Relaxed structures from a DFT study of interstitial H near the interface of HfO2/SiO2 on Si(001)

They can include metastable forms and reference structures, such as a clean host or a free molecule. Learned potentials proposed many of the starting structures, and made any amorphous part.

A periodic cell (H5Hf33O130Si122, charge -1), relaxed in HSE06:
290
Lattice="10.8885 0 0 0 10.8885 0 1.0762 -0.3654 37.9438" pbc="T T T"
O 2.909 2.688 0.207
Si 4.079 3.821 0.28
Si 2.085 7.019 0.333
O 8.422 8.168 0.274
Si 9.58 9.309 0.322
Si 4.178 9.373 0.426
Si 1.664 1.67 0.453
Si 7.33 6.984 0.48
Si 7.583 1.791 0.595
Si 9.267 3.545 0.656
Si 0.337 8.12 1.548
Si 2.911 0.021 1.65
Si 5.737 2.773 1.658
Si 3.089 5.441 1.709
Si 5.716 8.166 1.724
Si 8.552 0.021 1.756
Si 8.395 5.379 1.805
Si 0.178 2.721 1.889
Si 4.347 1.365 2.99
Si 9.868 6.782 3.005
Si 1.606 9.499 3.016
Si 7.097 9.551 3.049
Si 1.632 4.139 3.074
Si 4.412 6.782 3.112
Si 9.847 1.28 3.234
Si 6.993 4.1 3.154
Si 5.695 0.005 4.388
Si 2.994 2.722 4.38
Si 8.407 2.701 4.448
Si 0.282 5.468 4.445
Si 8.47 8.147 4.367
Si 2.988 8.162 4.389
Si 5.705 5.452 4.531
Si 0.323 10.805 4.505
Si 7.04 1.348 5.782
Si 1.666 1.355 5.788
Si 4.311 4.067 5.802
Si 9.791 4.08 5.779
Si 1.633 6.825 5.783
Si 7.117 6.822 5.8
Si 4.346 9.526 5.766
Si 9.791 9.476 5.801
Si 8.417 -0.019 7.112
Si 0.267 2.708 7.128
Si 5.689 2.711 7.135
Si 2.966 5.452 7.135
Si 5.719 8.173 7.135
Si 3.006 -0.001 7.157
Si 8.445 5.435 7.162
Si 0.262 8.136 7.161
Si 9.766 1.346 8.473
Si 4.362 1.365 8.52
Si 1.61 4.098 8.486
Si 7.047 4.067 8.492
Si 4.345 6.795 8.488
Si 9.793 6.792 8.534
Si 1.618 9.513 8.493
Si 7.078 9.533 8.499
Si 11.101 -0.04 9.823
Si 8.39 2.69 9.844
Si 2.997 2.767 9.832
Si 2.995 8.165 9.849
Si 5.738 0.009 9.86
Si 5.692 5.427 9.854
Si 11.141 5.423 9.877
Si 8.412 8.161 9.871
Si 1.6 1.365 11.067
Si 9.721 4.07 11.186
Si 1.624 6.805 11.206
Si 7.027 6.802 11.212
Si 4.392 9.525 11.188
Si 7.064 1.344 11.279
Si 4.355 4.091 11.265
Si 9.746 9.521 11.259
Si 3.005 0.073 12.395
Si 11.09 2.638 12.421
Si 5.71 2.713 12.649
Si 8.372 5.446 12.563
Si 2.999 5.502 12.594
Si 5.711 8.168 12.615
Si 11.144 8.152 12.566
Si 8.361 -0.057 12.683
Si 1.555 4.03 13.692
Si 1.699 9.592 13.728
Si 4.308 1.302 13.928
Si 9.806 1.311 13.914
Si 9.758 6.801 13.92
Si 7.038 4.112 14.014
Si 4.28 6.915 14.033
Si 7.027 9.464 14.136
Si 0.579 0.166 15.138
Si 2.639 2.506 15.053
Si 10.957 5.163 15.056
Si 8.742 2.951 15.177
Si 3.302 8.767 15.213
Si 5.123 10.385 15.224
Si 5.869 5.758 15.296
Si 8.26 7.834 15.443
O 1.589 1.369 15.57
O 9.863 4.063 15.645
O 7.082 6.751 15.743
H 0.854 5.782 16.144
O 3.024 3.326 16.396
O 8.176 2.182 16.501
O 11.218 10.234 16.534
H 5.41 -0.081 16.624
O 5.108 5.41 16.691
O 2.513 8.659 16.676
O 8.926 8.106 16.921
Si 1.298 9.362 17.523
O 6.454 3.552 17.838
Si 2.56 3.389 17.946
Si 7.837 2.724 17.991
O 10.028 5.928 17.964
O 1.045 3.997 18.072
Si 5.296 4.648 18.097
Si 9.79 7.517 18.177
O 11.235 8.245 18.196
O 9.194 3.496 18.465
O 2.633 1.911 18.561
O 3.808 4.215 18.6
Si 10.474 4.511 18.639
O 1.958 10.275 18.677
O 7.41 1.527 18.959
O 5.925 5.565 19.266
Si 2.031 0.772 19.523
O 9.001 7.77 19.592
O 11.407 1.265 19.868
O 6.605 10.099 19.959
Si 7.479 0.562 20.245
O 10.669 4.756 20.205
O 9.076 0.279 20.413
Si 6.33 5.207 20.798
O 2.889 0.612 20.867
Si 10.337 1.048 21.037
O 7.765 4.543 21.073
Si 9.147 8.009 21.197
Hf 5.93 8.829 21.3
O 5.209 4.196 21.416
O 6.323 6.687 21.474
O 7.024 1.216 21.636
O 3.177 5.791 21.643
O 10.305 8.97 21.584
Hf 9.656 4.487 21.823
O 4.079 8.254 21.788
O 9.978 2.437 21.865
O 9.252 6.595 22.032
O 7.803 8.583 22.006
O 1.491 7.736 22.126
O 2.796 3.177 22.16
Si 3.819 4.407 22.18
O 10.978 0.301 22.319
Si 2.956 7.23 22.335
O 5.346 10.289 22.577
Hf 3.081 1.069 22.791
O 11.213 4.837 23.134
Hf 11.522 9.26 23.116
Hf 7.522 6.672 23.307
O 2.531 9.98 23.262
Hf 6.52 0.876 23.534
O 4.84 1.976 23.566
O 1.512 1.853 23.697
O 3.771 4.651 23.827
O 6.409 5.052 23.796
Hf 10.37 1.573 23.941
O 8.791 4.898 23.921
O 8.341 2.022 23.982
O 3.297 7.265 24.004
O 5.819 7.659 24
Hf 4.371 9.24 24.132
Hf 1.78 3.862 24.168
O 11.394 7.849 24.637
Hf 10.355 6.055 24.733
O 10.564 10.64 24.709
O 8.67 7.473 24.759
O 6.14 10.192 24.904
O 3.637 0.369 25.029
Hf 7.429 3.644 25.004
Hf 4.98 5.962 24.964
O 10.933 3.101 25.239
O 1.31 5.513 25.443
O 6.516 1.713 25.52
Hf 4.475 2.22 25.707
O 2.653 3.028 25.854
O 5.514 4.045 25.892
Hf 2.083 7.35 26.002
O 3.638 8.812 26.018
O 6.631 6.3 26.293
O 3.683 6.067 26.47
O 8.528 9.814 26.492
O 9.711 6.023 26.601
Hf 6.739 -0.216 26.776
O 1.374 0.808 26.807
Hf 8.227 7.623 26.764
O 1.198 9.152 26.843
Hf 10.444 10.469 26.777
O 7.919 3.794 26.893
Hf 2.925 10.5 26.903
O 9.845 1.5 27.029
Hf 0.852 2.737 27.161
O 4.622 0.903 27.317
O 6.478 8.83 27.566
Hf 6.437 4.946 27.877
O 1.865 6.932 28.041
O 9.886 7.97 27.995
O 7.185 1.188 28.167
O 10.307 3.962 28.222
O 2.193 3.769 28.264
Hf 8.801 2.533 28.396
O 4.844 3.693 28.411
Hf 3.295 5.475 28.458
O 7.925 6.244 28.536
Hf 9.859 5.902 28.757
O 5.144 6.397 28.811
O 2.662 9.777 28.848
O 10.533 10.359 28.832
Hf 11.627 8.542 28.971
Hf 5.512 1.912 29.195
O 11.713 1.886 29.305
O 7.224 3.524 29.4
Hf 5.758 8.305 29.399
O 5.371 10.511 29.608
O 3.642 1.539 29.86
O 10.949 6.979 30.098
Hf 2.233 3.004 30.202
O 9.178 1.885 30.257
O 2.703 5.113 30.284
O 7.281 8.203 30.518
Hf 3.572 10.4 30.477
Hf 10.806 0.507 30.565
O 9.403 4.662 30.844
O 4.335 8.494 30.774
O 11.658 9.403 30.852
O 5.766 2.509 31.217
Hf 7.807 3.285 31.416
O 1.822 0.896 31.604
O 0.936 3.726 31.61
O 3.404 3.404 32.016
Si 10.498 4.539 32.028
Si 7.618 8.397 32.088
O 9.764 0.065 32.22
O 6.944 4.86 32.239
Hf 11.093 7.947 32.195
O 2.207 7.352 32.276
O 9.099 7.915 32.336
Hf 2.475 5.309 32.39
O 4.338 6.011 32.412
Si 4.719 2.623 32.476
O 7.335 9.945 32.473
O 7.76 1.73 32.641
O 11.121 5.887 32.623
O 3.163 9.848 32.553
O 4.166 1.129 32.81
Hf 4.053 7.874 32.822
Si 8.339 0.264 32.939
Si 2.678 0.447 32.94
O 6.458 7.511 32.914
O 9.822 3.62 33.213
Si 6.605 5.89 33.43
O 5.35 3.246 33.838
O 11.269 8.871 33.966
O 1.965 0.666 34.342
O 7.971 5.858 34.312
O 2.415 5.247 34.391
H 5.578 5.674 34.431
O 8.357 0.153 34.574
Si 10.128 3.435 34.83
O 3.67 7.555 34.762
O 11.592 2.749 35.154
O 3.53 2.414 35.404
O 8.857 2.603 35.377
Si 5.131 2.748 35.373
Si 2.634 6.476 35.4
O 9.603 7.519 35.447
Si 11.017 8.306 35.436
O 6.283 1.595 35.54
Si 2.016 1.816 35.486
O 10.058 4.896 35.516
Si 7.897 1.306 35.595
Si 8.93 6.074 35.551
O 1.268 7.242 35.815
O 5.443 3.764 36.624
O 10.977 9.356 36.713
O 3.026 5.856 36.873
O 8.08 6.005 36.949
O 1.943 1.133 36.961
O 8.222 0.8 37.092
H 5.894 9.6 37.168
H 10.878 3.567 37.287
O 4.161 7.887 37.908

A periodic cell (H9Hf66O260Si244, charge +1), relaxed in HSE06:
579
Lattice="10.8885 10.8885 0 -10.8885 10.8885 0 1.0762 -0.3654 37.9438" pbc="T T T"
O -8.006 13.597 0.133
O 2.868 13.604 0.147
O -2.557 8.101 0.205
O -2.555 18.985 0.198
Si -1.412 9.251 0.27
Si -6.83 14.719 0.29
Si 4.045 14.727 0.29
Si -1.416 20.141 0.263
Si 1.617 1.721 0.425
Si 2.02 7.046 0.372
Si -6.77 9.377 0.434
Si 4.119 9.38 0.429
Si 1.615 12.603 0.429
Si 2.018 17.933 0.379
Si -3.674 6.962 0.505
Si -3.678 17.855 0.504
Si -1.699 3.562 0.62
Si 7.518 12.672 0.583
Si -1.695 14.45 0.65
Si -3.357 12.674 0.668
Si 0.256 19.029 1.547
Si 0.259 8.137 1.55
Si -8.046 10.932 1.627
Si 2.845 10.931 1.628
Si 3.043 5.449 1.708
Si 8.496 10.892 1.715
Si -5.208 13.664 1.695
Si 5.684 13.659 1.663
Si 3.04 16.339 1.718
Si -2.565 5.375 1.804
Si -5.24 8.183 1.754
Si 5.647 8.188 1.752
Si -2.376 10.877 1.752
Si -2.568 16.272 1.81
Si 0.118 2.755 1.853
Si 0.125 13.637 1.867
Si -1.089 6.784 2.997
Si -9.351 9.526 3
Si 1.541 9.525 3.002
Si 7.047 9.564 3.05
Si -6.612 12.255 2.994
Si 4.285 12.259 2.982
Si -1.088 17.678 2.999
Si 1.576 4.15 3.064
Si -6.535 6.791 3.128
Si 4.354 6.79 3.123
Si -3.844 9.554 3.063
Si 1.577 15.04 3.073
Si -1.09 1.283 3.187
Si -3.953 4.099 3.159
Si -1.078 12.17 3.21
Si -3.95 14.998 3.174
Si -2.526 2.699 4.431
Si 0.228 5.481 4.437
Si -7.966 8.182 4.383
Si -2.469 8.15 4.377
Si 2.924 8.18 4.382
Si -5.246 10.906 4.391
Si 5.643 10.909 4.384
Si -7.953 13.622 4.382
Si -2.525 13.589 4.44
Si 2.943 13.62 4.38
Si 0.225 16.371 4.44
Si -2.471 19.047 4.371
Si -5.233 5.459 4.536
Si -10.621 10.829 4.494
Si 0.278 10.824 4.507
Si -5.237 16.354 4.543
Si -1.144 4.083 5.766
Si 4.261 4.075 5.803
Si -3.82 6.824 5.804
Si 1.579 6.838 5.776
Si -6.594 9.534 5.76
Si -1.14 9.488 5.796
Si 4.297 9.536 5.756
Si -3.895 12.246 5.78
Si 6.995 12.246 5.775
Si -9.275 12.253 5.787
Si 1.623 12.254 5.791
Si -1.143 14.975 5.772
Si 4.264 14.963 5.801
Si -3.82 17.721 5.804
Si 1.579 17.728 5.777
Si -1.141 20.38 5.793
Si 0.222 2.722 7.128
Si 2.919 5.467 7.132
Si -5.217 8.184 7.133
Si 5.672 8.188 7.135
Si -2.514 10.879 7.109
Si 8.374 10.881 7.108
Si -5.241 13.612 7.136
Si 0.225 13.611 7.128
Si 5.65 13.612 7.135
Si 2.921 16.355 7.13
Si -2.484 5.439 7.159
Si 0.218 8.15 7.162
Si -7.927 10.9 7.156
Si 2.967 10.899 7.158
Si -2.485 16.332 7.16
Si 0.217 19.042 7.16
Si -1.164 1.357 8.469
Si -3.879 4.076 8.491
Si 1.569 4.11 8.483
Si -6.585 6.804 8.484
Si -1.135 6.8 8.53
Si 4.304 6.806 8.484
Si -9.309 9.524 8.492
Si -3.852 9.542 8.494
Si 1.582 9.524 8.492
Si 7.037 9.544 8.495
Si -1.162 12.245 8.468
Si -6.565 12.262 8.517
Si 4.327 12.262 8.518
Si -3.88 14.966 8.491
Si 1.571 14.999 8.483
Si -1.135 17.691 8.53
Si 2.962 2.78 9.828
Si -7.927 8.177 9.85
Si 0.178 10.864 9.819
Si 11.066 10.864 9.82
Si -2.532 13.592 9.845
Si 8.357 13.591 9.847
Si 2.963 13.669 9.828
Si -5.231 5.441 9.852
Si 0.219 5.437 9.878
Si 5.657 5.442 9.853
Si -2.513 8.173 9.869
Si 2.962 8.177 9.851
Si 8.376 8.174 9.869
Si -5.185 10.908 9.861
Si 5.705 10.909 9.863
Si 0.22 16.327 9.877
Si 1.57 1.375 11.062
Si 1.571 12.264 11.06
Si -1.195 4.082 11.185
Si -3.893 6.814 11.208
Si 1.594 6.818 11.208
Si 6.995 6.815 11.207
Si -6.525 9.531 11.187
Si 4.364 9.531 11.187
Si -1.195 14.97 11.183
Si 1.594 17.707 11.207
Si 4.323 4.102 11.26
Si -1.174 9.535 11.253
Si 9.714 9.536 11.255
Si -3.853 12.244 11.276
Si 7.036 12.244 11.279
Si 4.324 14.99 11.261
Si 0.181 2.651 12.418
Si -7.912 10.971 12.39
Si 2.977 10.971 12.389
Si 0.181 13.539 12.417
Si -2.542 5.463 12.559
Si 2.973 5.514 12.594
Si -5.199 8.178 12.621
Si 0.228 8.171 12.566
Si 5.69 8.179 12.621
Si -5.204 13.616 12.645
Si 5.684 13.616 12.647
Si -2.542 16.351 12.558
Si 2.973 16.403 12.594
Si 0.228 19.059 12.566
Si -2.55 10.846 12.685
Si 8.339 10.846 12.687
Si 1.536 4.042 13.69
Si -9.213 9.603 13.73
Si 1.675 9.604 13.729
Si 1.536 14.93 13.689
Si -1.152 6.816 13.916
Si -6.603 12.202 13.916
Si -1.095 12.21 13.91
Si 4.285 12.201 13.916
Si 9.794 12.21 13.912
Si -1.153 17.704 13.915
Si -6.63 6.922 14.036
Si 4.259 6.923 14.034
Si -3.869 15.013 14.005
Si 7.019 15.013 14.007
Si -3.878 9.478 14.137
Si 7.01 9.478 14.138
Si 2.625 2.518 15.049
Si 0.05 5.179 15.049
Si 2.625 13.407 15.049
Si 0.05 16.066 15.048
Si 0.569 0.185 15.146
Si 0.569 11.074 15.145
Si -2.157 2.971 15.166
Si -7.602 8.778 15.204
Si 3.286 8.777 15.203
Si -5.784 10.402 15.217
Si 5.104 10.401 15.218
Si -2.157 13.858 15.164
Si -5.026 5.768 15.297
Si 5.861 5.768 15.295
Si -2.643 7.845 15.451
Si 8.245 7.844 15.45
O 1.57 1.394 15.588
O 1.569 12.284 15.588
O -1.042 4.083 15.652
O -1.042 14.971 15.65
O -3.819 6.764 15.756
O 7.069 6.763 15.756
H 0.835 5.801 16.137
H 0.835 16.689 16.136
O 3.044 3.336 16.389
O 3.046 14.225 16.389
O 0.325 10.252 16.546
O -2.719 13.092 16.494
O 8.169 13.094 16.497
O 0.325 21.14 16.546
H -5.504 10.828 16.618
H 5.384 10.827 16.619
O 5.126 5.4 16.702
O 2.503 8.659 16.673
O 5.13 16.288 16.705
O 2.505 19.549 16.675
O -1.974 8.105 16.939
O -1.974 18.994 16.938
Si 1.296 9.369 17.515
Si 1.296 20.257 17.516
Si 2.581 3.397 17.934
Si 2.582 14.286 17.933
O -4.421 14.435 17.899
O 6.467 14.432 17.906
O -0.85 5.934 17.983
Si -3.029 13.616 17.989
Si 7.86 13.616 17.992
O -0.85 16.822 17.979
O 1.064 4 18.069
Si 5.309 4.649 18.107
O 1.065 14.888 18.067
Si 5.311 15.538 18.11
Si -1.093 7.523 18.178
O 0.344 8.261 18.208
Si -1.092 18.411 18.177
O 0.345 19.147 18.207
O -1.672 3.497 18.479
O -1.672 14.384 18.476
O 3.82 4.218 18.613
Si -0.392 4.512 18.628
O -8.23 12.805 18.55
O 2.66 12.805 18.55
O 3.82 15.109 18.614
Si -0.392 15.4 18.623
O -8.92 10.271 18.68
O 1.971 10.271 18.677
O -3.416 12.399 18.953
O 7.477 12.396 18.954
O -4.953 5.575 19.286
O 5.932 5.575 19.283
Si -8.833 11.664 19.499
Si 2.058 11.664 19.497
O -1.862 7.765 19.619
O -1.86 18.652 19.617
O 0.551 1.278 19.874
O 0.553 12.164 19.872
O -4.23 10.092 19.967
O 6.658 10.093 19.971
O -0.184 4.748 20.204
Si -3.361 11.449 20.24
Si 7.527 11.451 20.244
O -0.185 15.637 20.199
O -1.771 11.152 20.45
O 9.117 11.155 20.46
Si -4.521 5.2 20.8
O 2.921 11.504 20.849
Si -4.528 16.088 20.797
O -7.969 11.505 20.851
Si -0.502 1.047 21.047
Si -0.504 11.931 21.041
O -3.079 4.554 21.097
O -3.086 15.443 21.093
Si -1.697 8.001 21.214
Si -1.696 18.889 21.213
Hf -4.9 8.81 21.282
Hf 5.985 8.811 21.284
O -5.631 15.065 21.434
O 5.265 15.065 21.437
O -4.534 6.672 21.502
O 6.349 6.671 21.499
O -0.547 8.965 21.624
O -3.827 12.117 21.627
O 7.057 12.119 21.629
O -0.548 19.854 21.625
O 3.235 5.787 21.672
O 3.239 16.675 21.67
Hf -1.183 4.484 21.813
Hf -1.189 15.369 21.804
O -0.86 2.43 21.893
O -6.743 8.255 21.897
O 4.141 8.256 21.892
O -0.864 13.315 21.884
O -3.05 8.566 22.026
O 7.837 8.561 22.023
O -1.579 6.591 22.067
O -1.578 17.477 22.065
O 2.827 3.178 22.17
Si 3.868 4.394 22.191
O 1.545 7.73 22.156
O 2.833 14.067 22.168
Si 3.874 15.283 22.191
O 1.55 18.621 22.152
O 0.164 0.303 22.327
O 0.159 11.19 22.325
Si 3.005 7.215 22.374
Si 3.007 18.102 22.374
O -5.472 10.272 22.57
O 5.414 10.271 22.573
Hf -7.773 11.952 22.757
Hf 3.116 11.952 22.756
O 0.375 4.831 23.149
Hf 0.691 9.261 23.127
O 0.372 15.713 23.138
Hf 0.693 20.152 23.126
Hf -3.325 6.648 23.315
O -8.297 9.99 23.281
O 2.589 9.99 23.279
Hf -3.328 17.535 23.308
Hf -4.324 11.758 23.51
Hf 6.566 11.757 23.514
O -6.017 12.841 23.565
O 4.87 12.835 23.566
O 1.576 1.846 23.726
O 1.572 12.737 23.717
O 3.826 4.621 23.848
O -4.432 5.027 23.833
O 3.83 15.509 23.847
O -4.436 15.912 23.827
Hf -0.462 1.568 23.938
O -2.046 4.887 23.949
Hf -0.464 12.46 23.929
O -2.05 15.775 23.942
O 3.334 7.234 24.049
O -5.019 7.622 24.05
O 5.866 7.624 24.044
O -2.496 12.899 23.997
O 8.395 12.893 24.001
O 3.336 18.118 24.047
Hf -6.45 9.211 24.116
Hf 4.434 9.216 24.121
Hf 1.828 3.856 24.172
Hf 1.831 14.746 24.162
Hf -0.478 6.059 24.723
O 0.56 7.859 24.666
O -0.257 10.647 24.731
O 10.632 10.638 24.729
Hf -0.475 16.952 24.701
O 0.563 18.746 24.659
O -2.179 7.458 24.78
O -2.178 18.353 24.765
O -4.673 10.175 24.888
O 6.201 10.178 24.893
Hf 5.024 5.94 24.983
Hf -3.398 14.519 25.009
Hf 7.489 14.517 25.014
Hf 5.028 16.827 24.993
O -7.179 11.239 25.08
O 3.69 11.243 25.084
O 0.101 3.086 25.256
O 0.1 13.976 25.25
O 1.357 16.396 25.442
O 1.36 5.51 25.456
O -4.329 12.588 25.52
O 6.557 12.589 25.519
Hf -6.367 13.1 25.695
Hf 4.519 13.098 25.695
O 2.701 3.031 25.891
O 2.695 13.923 25.885
O -5.314 14.921 25.941
O 5.573 14.918 25.94
Hf 2.143 7.342 26.009
O -7.191 8.79 26.02
O 3.695 8.799 26.03
Hf 2.143 18.223 26.005
O -4.209 6.3 26.34
O 6.686 6.295 26.32
O 3.742 6.048 26.51
O -2.284 9.787 26.518
O 8.598 9.796 26.506
O 3.736 16.929 26.512
O -1.115 6.027 26.607
O -1.115 16.906 26.582
Hf -4.062 10.671 26.737
Hf 6.816 10.671 26.747
Hf -2.599 7.599 26.776
Hf 8.286 7.612 26.757
Hf 10.52 10.448 26.781
Hf -0.365 10.451 26.778
O 1.449 0.793 26.859
O -2.915 3.78 26.912
O 1.27 9.149 26.881
Hf -7.877 10.486 26.904
Hf 3.014 10.495 26.919
O 1.449 11.69 26.879
O -2.917 14.648 26.916
O 1.277 20.031 26.871
O -0.967 1.476 27.047
O -0.969 12.37 27.041
Hf 0.924 2.731 27.149
Hf 0.925 13.627 27.135
O 4.681 11.821 27.35
O -6.21 11.819 27.356
O 6.503 8.846 27.556
O -4.399 8.864 27.567
Hf -4.391 4.943 27.898
Hf -4.397 15.838 27.877
O -0.926 7.957 28.029
O -0.917 18.849 27.988
O 1.932 6.931 28.07
O 1.913 17.793 28.061
O -0.513 3.936 28.201
O -3.642 12.06 28.181
O 7.248 12.056 28.175
O -0.519 14.823 28.206
O 2.23 3.811 28.313
O 2.225 14.675 28.322
Hf -2.023 13.405 28.365
Hf 8.861 13.409 28.376
Hf 3.362 5.499 28.491
O -5.98 14.584 28.487
O 4.892 14.605 28.479
Hf 3.362 16.365 28.492
O -2.868 17.084 28.529
O -2.876 6.197 28.552
Hf -0.943 5.878 28.744
Hf -0.933 16.785 28.698
O 5.207 6.42 28.842
O -5.694 6.427 28.852
O -8.115 9.723 28.871
O 2.745 9.746 28.899
O 10.614 10.341 28.865
O -0.286 10.363 28.867
Hf 0.809 8.534 28.98
Hf 0.825 19.418 28.969
Hf -5.327 12.763 29.183
Hf 5.583 12.799 29.192
O 0.909 1.888 29.357
Hf -5.139 8.36 29.387
Hf 5.769 8.354 29.385
O 0.866 12.785 29.394
O -3.581 14.424 29.413
O 7.283 14.372 29.409
O 5.402 10.504 29.637
O -5.505 10.518 29.664
O -7.178 12.418 29.916
O 3.714 12.419 29.891
O 0.174 6.947 30.112
O 0.146 17.845 30.098
Hf 2.335 2.997 30.188
Hf 2.338 13.873 30.209
O -1.704 12.768 30.307
O 9.255 12.771 30.263
O 2.881 5.127 30.376
O 7.372 8.225 30.379
O -3.528 8.261 30.382
O 2.864 15.996 30.376
Hf -7.307 10.378 30.531
Hf 3.622 10.393 30.528
Hf -0.006 11.391 30.58
Hf 10.875 11.388 30.576
O -1.355 4.651 30.77
O -1.358 15.533 30.798
O -6.477 8.51 30.908
O 4.421 8.503 30.899
O 0.827 9.382 30.897
O 0.905 20.254 30.878
O 5.848 13.382 31.241
O -5.004 13.355 31.26
Hf -2.955 14.216 31.316
Hf 7.917 14.135 31.398
O 1.917 0.847 31.605
O 1.929 11.739 31.601
O 1.062 3.694 31.665
O 1.057 14.571 31.694
Si -3.18 8.384 31.945
Si 7.713 8.425 31.942
Si -0.312 4.493 31.98
Si -0.307 15.377 32.011
O 3.512 3.415 32.055
O -3.825 4.923 32.097
Hf 0.271 7.858 32.144
O 3.51 14.282 32.057
O -3.826 15.82 32.096
Hf 0.267 18.758 32.135
O -1.721 7.83 32.189
O -1.72 18.745 32.196
O 2.394 7.228 32.257
O 7.46 9.966 32.324
O 9.873 10.989 32.27
O -0.993 11.091 32.345
O 2.394 18.098 32.252
O -3.381 9.934 32.382
Hf 2.501 5.205 32.457
Si -6.092 13.473 32.477
Si 4.824 13.483 32.51
Hf 2.519 16.076 32.47
O 0.354 5.812 32.62
O 7.817 12.606 32.636
O 0.344 16.705 32.628
O -7.708 9.834 32.709
O 3.193 9.842 32.694
O -4.384 7.584 32.763
O 6.513 7.605 32.767
O -6.667 11.994 32.837
O -3.114 12.563 32.756
Si 8.41 11.146 32.931
O 4.236 12.002 32.856
O 4.74 5.961 32.96
Hf -6.847 7.954 32.966
Hf 4.058 7.968 32.96
Si -2.414 11.044 33.032
Si -8.182 11.353 32.991
Si 2.726 11.364 32.991
O 4.725 16.843 32.956
O -1.1 3.589 33.1
Si -4.517 5.934 33.112
Si 6.382 5.965 33.109
O -1.116 14.459 33.117
H -3.836 12.768 33.37
O -5.395 14.088 33.825
O 0.256 8.728 33.929
O 5.425 14.183 33.851
O 0.292 19.593 33.931
O 1.912 0.786 34.318
O 1.915 11.67 34.314
O 2.457 5.219 34.416
O 2.44 16.098 34.426
O -3.707 5.84 34.522
O -3.696 16.719 34.514
O -2.594 10.916 34.636
O 8.273 10.958 34.551
Si -0.889 3.436 34.758
O 3.421 7.636 34.811
Si -0.884 14.31 34.779
O 3.41 18.513 34.818
O 0.643 2.893 35.1
O 0.636 13.763 35.114
O -1.625 18.33 35.247
O 3.514 2.503 35.312
O -1.261 4.905 35.304
O -1.636 7.454 35.254
O -2.064 13.343 35.288
O 3.497 13.397 35.338
O 8.817 13.382 35.276
O -1.275 15.77 35.325
Si 2.452 6.471 35.437
Si -0.144 8.135 35.368
Si -5.755 13.632 35.383
Si 5.12 13.666 35.385
Si 2.444 17.348 35.449
Si -0.136 19.016 35.367
Si 1.966 1.948 35.457
Si -2.411 6.052 35.494
O -4.631 12.417 35.492
O 6.217 12.453 35.517
Si 1.97 12.822 35.467
Si -2.408 16.94 35.498
Si 7.827 12.126 35.574
O 0.942 6.99 35.701
Si -3.026 12.092 35.669
O 0.936 17.865 35.727
O -0.087 9.208 36.614
O -5.411 14.63 36.615
O 5.441 14.67 36.626
O -0.084 20.094 36.608
O 1.895 1.253 36.911
O 2.871 5.909 36.9
O 1.884 12.121 36.92
O 2.873 16.79 36.91
O -3.03 5.994 36.989
O -3.039 16.886 36.987
O 8.156 11.67 37.074
H -0.152 3.62 37.23
H -5.05 9.585 37.164
H 5.841 9.589 37.162
O -2.729 11.653 37.159
H -0.174 14.473 37.241
O -6.778 7.884 37.898
O 4.112 7.885 37.893
